Formula; Space group; Theory; a [angstrom]; Unit-cell parameter c [angstrom]
Ge7 Hf4 Mn4; I4/mmm, no. 139; PBE; 13.42; 5.218